First-principles data

extra carbon atom in an interstitial position near the SiO2/SiC(11-20) boundary (4H polytype), 1.3 Å into the amorphous SiO2 from interface 2, bonded to 1 C + 1 H + 1 O + 1 Si at charge +2, bonded to 1 O + 2 Si at charge -2
functional: hybrid DFT (HSE06)
remark: one site in one model; one charge is only metastable; includes a wider rearrangement of the stack; the defect moves or rebonds away from this site; this method missed its lab check
(0/-1) charge transition level above the VBM of 4H-SiC: 4.46 eV
0/-1 transition level below the CBM of 4H-SiC: -1.32 eV
E(0/-1) − EV, with EV of amorphous SiO2: 6.59 eV
(0/-1) charge transition level below the CBM of amorphous SiO2: 0.88 eV
(0/-2) charge transition level above the VBM of 4H-SiC: 4.14 eV
0/-2 transition level below the CBM of 4H-SiC: -1.01 eV

C substituting for Si close to the interface between Al2O3 and 4H-SiC(0001), 0.6 Å from the Al2O3/4H-SiC(000-1) interface (C face, interface 2), on the SiC side, site bonded to 4 C
functional: DFT (r2SCAN)
remark: one site in one model; includes a wider rearrangement of the stack; the same calculation in HSE06 missed its lab check
(+2/+1) charge transition level above the VBM of 4H-SiC: 1.15 eV
(+1/-1) charge transition level above the VBM of 4H-SiC: 1.02 eV